According to hybrid DFT (HSE06), Ti-site Cr in rutile (TiO₂) (charge 0, spin 1, about C2 symmetry, nucleus: Cr with 6 O at 1.76 to 2.08 Å, part of the defect and with the most spin) (remark: transition-metal guests' couplings missed their lab check; the orbital term is left out, and may be large) has a ⁵³Cr principal hyperfine coupling constant (smallest in magnitude) of 9.95 MHz, a second-strongest principal component of the chromium-53 hyperfine interaction of 35.6 MHz, a ⁵³Cr principal hyperfine coupling constant (largest in magnitude) of 41.5 MHz and a core-polarization correction to the Fermi-contact hyperfine coupling of chromium-53 of 58.4 MHz.

At the hybrid DFT (HSE06) level, Al-site Cr in AlN (charge +2, spin 1/2, about Cs symmetry, nucleus: Cr with 4 N at 1.79 to 1.81 Å, part of the defect and with the most spin) (remark: transition-metal guests' couplings missed their lab check; the orbital term is left out, and may be large) shows a ⁵³Cr principal hyperfine coupling constant (smallest in magnitude) of -6.32 MHz, a second-strongest principal component of the chromium-53 hyperfine interaction of -6.45 MHz, a ⁵³Cr principal hyperfine coupling constant (largest in magnitude) of 68.5 MHz and a core-polarization correction to the Fermi-contact hyperfine coupling of chromium-53 of 59.5 MHz.

According to hybrid DFT (HSE06), La-site Cr in A-type La₂O₃ (charge +1, spin 1, about C3v symmetry, nucleus: Cr with 4 O at 1.77 to 1.82 Å, part of the defect and with the most spin) (remark: transition-metal guests' couplings missed their lab check; the orbital term is left out, and may be large) has a ⁵³Cr principal hyperfine coupling constant (smallest in magnitude) of 1.73 MHz, a second-strongest principal component of the chromium-53 hyperfine interaction of 36.2 MHz, a ⁵³Cr principal hyperfine coupling constant (largest in magnitude) of 36.2 MHz and a core-polarization correction to the Fermi-contact hyperfine coupling of chromium-53 of 52.1 MHz.